Simulation summary

With rev-vdW-DF2, we obtain for neutral antimony on the rhodium site (4-fold site) in tetragonal La2MnRh3Sb4 (P-4m2) (30 atoms per supercell) a density of states within about 0.4 eV of the Fermi energy of 0.555 states/eV per atom, a spin polarization near the Fermi level of -22.70 %, a net spin magnetic moment per cell of 10.16 μB and a highest spin moment of any atom of 3.341 μB.